When LaAlTeSe in Pm, #6 ((1,1) superlattice) is calculated with r²SCAN, the mean distance from Te to its nearest neighbour is 2.669 Å and the mean distance from Se to its nearest neighbour is 2.578 Å.